Calculated properties

| compound | symmetry | theory | mean ε2 of the transitions between bands from 800 to 2500 nm | mean absorption of a small sphere in water from 700 to 1350 nm [μm² per μm³] | mean absorption of a small sphere in water from 400 to 700 nm [μm² per μm³] |
|---|---|---|---|---|---|
| Ge10Sc11 | I4/mmm, #139 | r²SCAN | 30.3 | 4.4 | 12.7 |
| KNb5Te8 | C2/m, #12 | r²SCAN+rVV10 | 16.1 | 5.0 | 12.3 |
| Ag3ZnIn | P213 | r²SCAN | 72.6 | 2.8 | 10.2 |
| IrLa3Sn | Pnma, #62 | r²SCAN | 22.5 | 6.3 | 15.8 |
| Co4GaGe3 | R3, #146 | r²SCAN | 16.6 | 2.57 | 12.2 |